r2SCAN+rVV10 predicts that a short-circuited Mo(110)/Hf0.5Zr0.5O2(001)/Mo(110) capacitor with a polar Pca2_1 film (8 cation planes thick, ordered alloy, bcc Mo strained to fit the film, single domain, polarization counted from cubic fluorite, with Si in place of all the outermost cations at its top interface, at the top electrode) (remark: this method missed its lab check; an interface reacted; includes any change in the interface's bonding) has an electron barrier change ΔΦn upon polarization switching (away from the electrode minus toward it) of 0.74 eV and an effective screening length of 0.066 Å.